At the ωB97M-V//ωB97X-D3(BJ) level, the loss of N2 from W(CO)2(N2) to give W(CO)2 in the gas phase (remark: not checked against measurements) shows a bond cleavage energy at 0 K of 1.18 eV.

At the ωB97M-V//ωB97X-D3(BJ) level, ZnH(NiPr2) → Zn(NiPr2) + H (gas phase) (remark: not checked against measurements) shows a bond cleavage energy at 0 K of 3.55 eV.

At the r²SCAN-D4//ωB97X-D3(BJ) level, the gas-phase dissociation Ta(OEt)2 → Ta(OEt) + OEt (remark: not checked against measurements; a ground state's spin is unsure; a structure keeps a stray imaginary mode) shows a bond cleavage energy at 0 K of 5.49 eV.

At the ωB97M-V//ωB97X-D3(BJ) level, PHCl2 → PCl2 + H (gas phase) (remark: not checked against measurements) shows a bond cleavage energy at 0 K of 3.06 eV.

At the ωB97M-V//ωB97X-D3(BJ) level, SiF3O → SiF3 + O (gas phase) (remark: not checked against measurements) shows a bond cleavage energy at 0 K of 5.01 eV.

At the ωB97M-V//ωB97X-D3(BJ) level, RhH(PF3)3 → Rh(PF3)3 + H (gas phase) (remark: not checked against measurements) shows a bond cleavage energy at 0 K of 3.17 eV.

At the B2GP-PLYP-D3(BJ)//ωB97X-D3(BJ) level, CCl2BrI → CClBrI + Cl (gas phase) (remark: not checked against measurements) shows a bond cleavage energy at 0 K of 2.81 eV.

At the ωB97M-V//ωB97X-D3(BJ) level, the loss of NH3 from HfF3(NH3) to give HfF3 in the gas phase (remark: not checked against measurements) shows a bond cleavage energy at 0 K of 0.90 eV.

According to B2GP-PLYP-D3(BJ)//ωB97X-D3(BJ), the gas-phase dissociation Ge(OMe)4 → Ge(OMe)3 + OCH3 (remark: not checked against measurements) has a bond cleavage energy at 0 K of 3.92 eV.

At the CCSD(T)//ωB97X-D3(BJ) level, the gas-phase dissociation C6H5F → Ph + F (parent molecule: fluorobenzene) (remark: not checked against measurements) shows a bond cleavage energy at 0 K of 5.41 eV.

At the ωB97M-V//ωB97X-D3(BJ) level, the gas-phase dissociation ZrCl2 → ZrCl + Cl (remark: not checked against measurements; a ground state's spin is unsure) shows a bond cleavage energy at 0 K of 5.36 eV.

According to PBE0-D3(BJ)//ωB97X-D3(BJ), SiF3(SH) → SiF2(SH) + F (gas phase) (remark: not checked against measurements) has a bond cleavage energy at 0 K of 6.58 eV.

According to B2GP-PLYP-D3(BJ)//ωB97X-D3(BJ), the gas-phase dissociation Sn(nBu)Cl2 → Sn(nBu)Cl + Cl (remark: not checked against measurements) has a bond cleavage energy at 0 K of 2.48 eV.

At the PBE0-D3(BJ)//ωB97X-D3(BJ) level, the gas-phase dissociation TaCl4(acac) → TaCl3(acac) + Cl (acac: acetylacetonato) (remark: not checked against measurements) shows a bond cleavage energy at 0 K of 3.64 eV.

At the PBE0-D3(BJ)//ωB97X-D3(BJ) level, the gas-phase dissociation Hf(NMe2)2(OEt) → Hf(NMe2)(OEt) + NMe2 (remark: not checked against measurements) shows a bond cleavage energy at 0 K of 3.75 eV.

According to CCSD(T)//ωB97X-D3(BJ), the gas-phase dissociation MgH(OMe) → MgH + OCH3 (remark: not checked against measurements) has a bond cleavage energy at 0 K of 4.27 eV.

At the r²SCAN-D4//ωB97X-D3(BJ) level, the gas-phase dissociation MoCpCl(CO)2 → MoCp(CO)2 + Cl (remark: not checked against measurements; a ground state's spin is unsure) shows a bond cleavage energy at 0 K of 3.99 eV.

At the ωB97M-V//ωB97X-D3(BJ) level, the gas-phase dissociation GaCl(NEtMe) → GaCl + NEtMe (remark: not checked against measurements) shows a bond cleavage energy at 0 K of 0.72 eV.

According to r²SCAN-D4//ωB97X-D3(BJ), H3PO3 → HOPHO2 + H (gas phase) (parent molecule: phosphonic acid) (remark: not checked against measurements) has a bond cleavage energy at 0 K of 4.47 eV.

According to PBE0-D3(BJ)//ωB97X-D3(BJ), the gas-phase dissociation dmbd → CH3C(CH2)C(CH2)2 + H (parent molecule: 2,3-dimethyl-1,3-butadiene) (remark: not checked against measurements) has a bond cleavage energy at 0 K of 3.68 eV.

According to r²SCAN-D4//ωB97X-D3(BJ), the gas-phase dissociation GeF4(PMe3) → GeF4 + PMe3 (remark: not checked against measurements) has a bond cleavage energy at 0 K of 0.99 eV.

At the PBE0-D3(BJ)//ωB97X-D3(BJ) level, the loss of PH3 from CuCl(PH3) to give CuCl in the gas phase (remark: not checked against measurements) shows a bond cleavage energy at 0 K of 1.77 eV.

At the PBE0-D3(BJ)//ωB97X-D3(BJ) level, the gas-phase dissociation MgEtCl → MgEt + Cl (remark: not checked against measurements) shows a bond cleavage energy at 0 K of 4.72 eV.

At the PBE0-D3(BJ)//ωB97X-D3(BJ) level, the gas-phase dissociation SnMe3(vinyl) → SnMe3 + C2H3 (remark: not checked against measurements) shows a bond cleavage energy at 0 K of 3.20 eV.

According to r²SCAN-D4//ωB97X-D3(BJ), the gas-phase dissociation MnCl(CO)3 → MnCl(CO)2 + CO (remark: not checked against measurements) has a bond cleavage energy at 0 K of 1.68 eV.

At the PBE0-D3(BJ)//ωB97X-D3(BJ) level, the gas-phase dissociation W(C2H4)(CO)5 → W(CO)5 + C2H4 (remark: not checked against measurements) shows a bond cleavage energy at 0 K of 1.46 eV.

At the ωB97M-V//ωB97X-D3(BJ) level, PHBr2 → PBr2 + H (gas phase) (remark: not checked against measurements) shows a bond cleavage energy at 0 K of 3.07 eV.

According to CCSD(T)//ωB97X-D3(BJ), NbF2Cl2 → NbFCl2 + F (gas phase) (remark: not checked against measurements) has a bond cleavage energy at 0 K of 5.56 eV.

According to B2GP-PLYP-D3(BJ)//ωB97X-D3(BJ), the gas-phase dissociation ZnH(NMe2) → ZnH + NMe2 (remark: not checked against measurements) has a bond cleavage energy at 0 K of 3.01 eV.

According to PBE0-D3(BJ)//ωB97X-D3(BJ), the gas-phase dissociation FeCp(SiH3)(CO) → FeCp(SiH3) + CO (remark: not checked against measurements) has a bond cleavage energy at 0 K of 1.05 eV.

According to B2GP-PLYP-D3(BJ)//ωB97X-D3(BJ), the gas-phase dissociation TeCl(NEtMe) → Te(NEtMe) + Cl (remark: not checked against measurements) has a bond cleavage energy at 0 K of 2.67 eV.

At the PBE0-D3(BJ)//ωB97X-D3(BJ) level, the gas-phase dissociation AlMe2(SH) → AlMe(SH) + CH3 (remark: not checked against measurements) shows a bond cleavage energy at 0 K of 3.36 eV.